compound & symmetry & system & theory & remark & computed smallest direct gap [eV] & measured \\
\hline
ordered HfS1.5Te0.5 & C2/m & two-dimensional (2D) nanosheet, number of layers: 2 & HSE06+D3 & - & 0.720 & - \\
Li2PbO3 & - & (010)-oriented slab, ~14 Å thick & HISS+SOC & - & 3.141 & - \\
BaTlAs & P3m1 & (11-20) surface plane, film 6.9 angstroms in thickness & MGGAC & - & 1.119 & - \\
SrPtWO6 & P312 & (11-20) surface plane, film 7.9 angstroms in thickness & HSE06 hybrid DFT & doubtful: a missing or small moment may come from starting with too little spin, or none & 1.614 & - \\
SrMgSe2 & R-3m & (10-10) surface plane, film 9.5 angstroms in thickness & r²SCAN+SOC & doubtful: the cells may differ in a second way, such as a distortion that only some of them made, so their differences needn't come from the stated change & 1.299 & - \\
Te & P3121 & (0001) surface plane, film 6.0 angstroms in thickness & r2SCAN meta-GGA & - & 0.964 & bulk Te (hexagonal, P3121): band gap 0.33 eV \\
In2Al3P4Sb & Cm & (010) surface, 8.2 Å film & HISS & - & 2.267 & - \\
V2SnO6 & P-31m & (11-20) surface, 4.9 Å film & r2SCAN meta-GGA & - & 1.729 & - \\
ordered AlP0.4Sb0.6 & I-4m2 & (100) surface plane, film 8.3 angstroms in thickness & r2SCAN meta-GGA & - & 1.185 & - \\
NaAg4Cl5 & I4/mmm & (100) surface plane, film 7.7 angstroms in thickness & HSE06 hybrid DFT & - & 2.920 & - \\
NaO2Cl & C2/c & (100) surface plane, film 11.6 angstroms in thickness & TASK & - & 3.917 & - \\
MgGaAs & C2 & - & MVS & - & 1.113 & - \\
ScBN2 & P3m1 & (11-20) surface plane, film 6.1 angstroms in thickness & DFT-LDA & - & 1.271 & - \\
Rb5H3Cl2 & C2/m & - & HSE03 & - & 4.110 & - \\
ordered In0.5Ga0.25Al0.25Te & I-42m & - & HSE06 hybrid DFT & - & 0.288 & - \\
Sc2SiSe & R-3m & (11-20) surface plane, film 3.8 angstroms in thickness & HSE12s & - & 0.959 & - \\